ordered YTe₀.₅S₀.₅ (11-20) (P6₃/mmc, no. 194) (6.0 Å thick film) was studied in vdW-DF2, where its DOS near E_F (about ±0.2 eV) equals 0.675 states/eV per atom.
The (10-10) surface of Mg3Y3AuCu2 (P-62m) (19.2 Å film) was studied in DFT-PBEsol, where its DOS near E_F (about ±0.2 eV) equals 0.897 states/eV per atom.
Within DFT-PBEsol, NiAuSn₂ (Pmmn, no. 59) is found to have a DOS near E_F (about ±0.2 eV) of 0.421 states/eV per atom, a Hill shear modulus of 25.67 GPa, an E_VRH of 70.86 GPa, a Poisson's ratio (Voigt–Reuss–Hill average) of 0.381, a v_L (polycrystal) of 3.569 km/s and a polycrystalline transverse sound velocity of 1.567 km/s.
Within DFT (LDA), RuNi₂Cu₂ (R-3m, no. 166) is found to have a DOS near E_F (about ±0.2 eV) of 0.871 states/eV per atom.
Within DFT (LDA), the (110) surface of HfMnIrRh (F-43m) (8.9 Å film) is found to have a DOS near E_F (about ±0.2 eV) of 0.624 states/eV per atom, a spin polarisation near the Fermi level of 9.56 % and a highest spin moment of any atom of 3.816 μ_B.
Ca₃Pd (010) (Pnma, no. 62) (9.6 Å thick film) was studied in DFT-PBEsol, where its DOS near E_F (about ±0.2 eV) equals 0.678 states/eV per atom.
Within r2SCAN+SOC, Mg₂Y₃Au₃Zn (010) (Amm2, no. 38) (13.0 Å thick film) is found to have a DOS near E_F (about ±0.2 eV) of 0.765 states/eV per atom.
Within DFT-PBEsol, Ba₂CaIn₂Sb₄ (010) (C2/m, no. 12) (5.1 Å thick film) (remark: doubtful) is found to have a DOS near E_F (about ±0.2 eV) of 0.373 states/eV per atom.
The (110) surface of TaNbSn (I4mm) (12.4 Å film) was studied in DFT-PBEsol, where its DOS near E_F (about ±0.2 eV) equals 1.080 states/eV per atom.
Mn₂Co₃Al (Cmmm, no. 65) was studied in DFT-r2SCAN, where its DOS near E_F (about ±0.2 eV) equals 0.424 states/eV per atom, its spin polarisation near the Fermi level equals 59.77 % and its highest spin moment of any atom equals 3.007 μ_B.
Within DFT-PBEsol, the (100) surface of Rh3In (Pmmn) (6.8 Å film) is found to have a DOS near E_F (about ±0.2 eV) of 1.332 states/eV per atom.
Within PBEsol+SOC, NaCl-type NpAs (001) (11.4 Å thick film) is found to have a DOS near E_F (about ±0.2 eV) of 2.903 states/eV per atom, a highest spin moment of any atom of 3.252 μ_B and a largest orbital moment magnitude on any atom of 3.789 μ_B.
Within DFT-PBEsol, the (100) surface of HfPt3Pd4 (Immm) (9.8 Å film) is found to have a DOS near E_F (about ±0.2 eV) of 0.935 states/eV per atom.
AgCu₂ (0001) (P3₁12, no. 151) (13.0 Å thick film) was studied in DFT-r2SCAN, where its DOS near E_F (about ±0.2 eV) equals 0.312 states/eV per atom.
UCoAl (P-62m, no. 189) was studied in DFT-r2SCAN (remark: doubtful), where its DOS near E_F (about ±0.2 eV) equals 0.802 states/eV per atom, its spin polarisation near the Fermi level equals 16.59 % and its highest spin moment of any atom equals 1.630 μ_B.
Within DFT-PBEsol, YScRhPt (P4mm, no. 99) (remark: doubtful) is found to have a DOS near E_F (about ±0.2 eV) of 0.488 states/eV per atom and a ⟨v_F⟩ of 5.624 10⁵ m/s.